Compound & Space group & System & Theory & Remark & Result & observed \\
\hline
Sc₂BiF₃ & P4mm, #99 & - & r2SCAN+rVV10 & - & magnetization M 0.00 Bohr magnetons per atom & - \\
AlWO5 & P-3 & - & r2SCAN+rVV10 & - & formation enthalpy -2.47 eV/atom & - \\
Fe₂YNdB₂ & P4mm, #99 & - & r²SCAN & - & volume 16.6 Å³ per atom & - \\
NiGa2ZrN4 & P3m1 & - & r²SCAN & - & volume 11.2 Å³ per atom & - \\
V₂MgSe₄ & P2/c, #13 & - & r2SCAN+rVV10 & - & calculated bandgap 0.24 eV & - \\
Cu2Ge2O5 & P-1 & - & r²SCAN & - & D_calc 5.33 g/cm^3; energy above the lowest-energy combination of other phases 72 meV/atom; cohesive energy (E_coh) 4.62 eV/atom & - \\
Zn₂MgSe₃ & Cc, #9 & - & r²SCAN & - & D_calc 4.54 g/cm^3; energy above the lowest-energy combination of other phases 13 meV/atom; cohesive energy (E_coh) 3.09 eV/atom & - \\
CuZr₂Si & Pnma, #62 & - & r²SCAN & - & formation enthalpy -0.59 eV/atom & - \\
MnSrSiO₅ & Pnma, #62 & - & r2SCAN+U & - & volume 10.8 Å³ per atom & - \\
NiSbO₅P & P1̄, #2 & - & r2SCAN+U+rVV10 & - & formation enthalpy -1.93 eV/atom & - \\
TiY₆F₂₂ & P1̄, #2 & - & r2SCAN+rVV10 & - & calculated minimum direct energy gap 5.27 eV & - \\
AlCo₅Si₂ & Immm, #71 & - & r²SCAN & - & energy above the lowest-energy combination of other phases 32 meV/atom; electronic DOS g(EF) 0.43 per eV per atom & - \\
ZnAg₃O₂ & C2/m, #12 & - & the learned potential PET-MAD, at its own relaxed structure and not DFT's & - & MLIP-relaxed volume 15.55 Å³ per atom; ML-potential energy of formation for structures optimised with the same potential -0.497 eV/atom; MLIP energy above competing phases (MLIP-relaxed structures) 133 meV/atom & - \\
CrFeBa₂O₅ & P6̄2m, #189 & - & PET-OMat, harmonic, on a structure that the potential relaxed and DFT didn't & - & lowest zone-center optical phonon frequency (MLIP, imaginary shown as negative) -39 cm⁻¹; highest Γ-point phonon frequency without LO-TO splitting (machine-learning potential) 740 cm⁻¹; minimum phonon frequency over cell-doubling q-points with a machine-learned interatomic potential (negative values denote imaginary frequencies) -38 cm⁻¹; most negative phonon frequency (MLIP, 0 if no imaginary modes) -39 cm⁻¹; upper limit of the phonon spectrum predicted by an ML potential 745 cm⁻¹ & - \\
RuBa₃O₅ & P4/mmm, #123 & no spin & r²SCAN & - & volume 16.5 Å³ per atom & - \\
MoSc & Pm3̄m, #221 & - & r²SCAN & - & highest magnetic moment on any atom 1.36 μB; magnetization 0.00 T; magnitude of the spin polarisation P at the Fermi energy 0.00 %; energy change from FM to the most stable non-FM ordering -15.8 meV per magnetic atom & - \\
Ti₂GeO₂ & C2/m, #12 & - & r²SCAN & the magnetic order is undecided & magnetization M 0.00 Bohr magnetons per atom & - \\
SiO₂ & Ama2, #40 & - & r²SCAN & - & D_calc 2.21 g/cm^3; energy above the lowest-energy combination of other phases 7 meV/atom; cohesive energy (E_coh) 6.44 eV/atom & SiO2 (hexagonal quartz-like): density = 2.65 g/cm³; SiO2 (quartz, P3121): cohesive energy = 1851 kJ/mol (0 K) \\
marcasite FeTe₂(010) slab & - & no spin & r²SCAN & - & specific surface energy 0.95 J m-2 & - \\
SrB4O7 & P41212 & - & G0W0 with the Bethe-Salpeter equation (from r2SCAN) & - & lowest zero-momentum exciton energy EX (G0W0/BSE) 10.04 eV; calculated exciton binding energy Eb accounted for in the optical band gap 1.05 eV & - \\
Fe₈NbZr₂Sc & P4̄m2, #115 & - & r2SCAN+rVV10 & - & magnetization M 1.20 Bohr magnetons per atom & - \\
MoSnPbO₆ & P3, #143 & - & r²SCAN & - & K0 67 GPa & - \\
AlBO₃ & Pna2₁, #33 & - & r²SCAN & - & r2SCAN-calculated ε_inf 2.92 & - \\
Ta₂Zr₃Nd & Cmcm, #63 & - & r²SCAN & - & volume 23.0 Å³ per atom & - \\
CrZrSe3F & C2/m & - & r2SCAN+rVV10 & - & calculated bandgap 0.00 eV & - \\
PdBe₂Cl₆ & C2/m, #12 & - & optB86b-vdW & - & chain binding energy 120 meV/Å; ΔE (isolated chain − lowest-energy solid) 147 meV/Å & - \\
Au₃YO₃ & I4₁32, #214 & - & r²SCAN & - & D_calc 8.60 g/cm^3; energy above the lowest-energy combination of other phases 310 meV/atom; cohesive energy (E_coh) 4.45 eV/atom & - \\
IrFe₂MnO₆ & Ibca, #73 & - & r2SCAN+U & - & D_calc 7.06 g/cm^3; energy above the lowest-energy combination of other phases 68 meV/atom & - \\
BaFe6As4O20 & Pm & - & r2SCAN+U & - & energy gain ΔE of the lowest spin order identified, collinear or noncollinear, vs. the candidate's own order 13.8 meV per magnetic atom; energy lowering due to spin noncollinearity with the structure frozen 11.8 meV per magnetic atom; stabilisation energy of non-collinear magnetic order with respect to the lowest-energy collinear order 13.8 meV per magnetic atom; E(lowest coplanar or collinear) − E(noncoplanar) 0.0 meV per magnetic atom; stabilization energy of the lowest collinear or noncollinear state relative to the ferromagnet 184 meV per magnetic atom & - \\
MoAgPO₄F₂ & P1̄, #2 & - & r2SCAN+U & - & volume 13.7 Å³ per atom & - \\
KFePdF6 & I4/mmm & (101) surface & r2SCAN+U & may be polar & specific surface energy 0.66 J m-2 & - \\
Ta₂Mn₄O₉(0001) slab & P3̄c1, #165 & - & r2SCAN+U & - & specific surface energy 0.88 J m-2 & - \\